First-principles data

indium gallium zinc oxide (R3m), Pt replacing Ga, ordered structure, neutral charge state with 1 unpaired electron, defect concentration 1×10²⁰ cm⁻³ by PBEsol (partly with r2SCAN force constants) + T-matrix and Boltzmann transport (remark: the same calculation in r2SCAN missed its lab check; leaves out scattering by the defect's spin or reorientation; the real, disordered material conducts heat much less well) -> mean inverse phonon lifetime at 0.5 THz from defect-induced force-constant changes alone 0.095 ns⁻¹, mean inverse phonon lifetime at 1 THz from defect-induced force-constant changes alone 2.0 ns⁻¹, mean inverse phonon lifetime at 1.5 THz from defect-induced force-constant changes alone 21 ns⁻¹, mean inverse phonon lifetime at 2 THz from defect-induced force-constant changes alone 93 ns⁻¹, mean inverse phonon lifetime at 3 THz from defect-induced force-constant changes alone 53 ns⁻¹, mean inverse phonon lifetime at 4 THz from defect-induced force-constant changes alone 46 ns⁻¹